First-principles data

[DFT (LDA)] TaTi5Fe4Cu2 in I4/mmm (remark: doubtful: the average over energy may be far from the value at the Fermi level itself, and can even change the other way): density of states N(E) averaged over approximately E_F ± 0.4 eV = 0.971 states/eV per atom
[DFT (LDA)] MnPt2Cd in P4/mmm: density of states N(E) averaged over approximately E_F ± 0.4 eV = 0.684 states/eV per atom, largest local magnetic moment (spin contribution) = 3.282 Bohr magnetons